First-principles data

HSE06 gives TiZrIn (P63/mmc) an elastic constant C33 of 191.6 GPa, an elastic constant C44 of 65.52 GPa, a Poisson's ratio from the Hill-averaged bulk and shear moduli of 0.274, a polycrystalline longitudinal elastic wave velocity v_l of 5.213 km/s, a speed of sound (shear waves, polycrystal) of 2.910 km/s and a Debye temperature (elastic) of 354.2 K.
r2SCAN gives monoclinic AlSbO4 (aluminum antimonate) (P21, no. 4) a formation energy of -2.02 eV atom⁻¹.